Simulation summary

Task: estimate the r2SCAN result for the (100) surface of Zr2NbSi2 [P4/mbm] (10.3 Å film).
Answer: vacuum work function 3.67 eV

Q: What does PBEsol give for a slab model of the (110) surface of Ba₂Zn (about 12 Å thick, with Ca for the outermost Ba)?
A: The vacuum work function is 2.99 eV.

Q: What does HSE06 give for the (100) surface of Au3InSb2 [I4/mmm] (5.9 Å film)?
A: The vacuum work function is 4.51 eV.

Q: What does BLYP give for the (110) surface of MnRh₂Al₃ [No. 123] (8.3 Å film)?
A: The vacuum work function is 4.16 eV.

Q: What does r2SCAN give for the (100) surface of Sr2CoPtO6 [I4/m] (5.2 Å film) (remark: doubtful)?
A: The vacuum work function is 5.50 eV.

Q: What does PBEsol give for the (110) surface of C54-titanium disilicide (6.2 Å film)?
A: The vacuum work function is 4.72 eV.
As measured, TiSi2 (Fddd) has a work function of 3.95 eV.

Q: What does r2SCAN give for the (110) surface of HfZrCSi [P4/mmm] (5.0 Å film) (remark: doubtful)?
A: The vacuum work function is 4.81 eV.

Task: estimate the r2SCAN result for the (110) surface of Zr₃Au [No. 123] (6.8 Å film).
Answer: vacuum work function 3.83 eV

Task: estimate the LDA result for the (110) surface of MgPtCuIn [No. 216] (6.7 Å film).
Answer: vacuum work function 4.32 eV

Task: estimate the LDA result for a (001) film of Zr3Se4 (about 12 Å thick).
Answer: vacuum work function 4.89 eV

Task: estimate the HSE06 result for the (010) surface of La₃Co₂Ni₄ [No. 12] (5.9 Å film).
Answer: vacuum work function 3.02 eV

Task: estimate the HSE06 result for the (101) surface of Mg₄Pd₅Cu [No. 123] (12.3 Å film).
Answer: vacuum work function 3.64 eV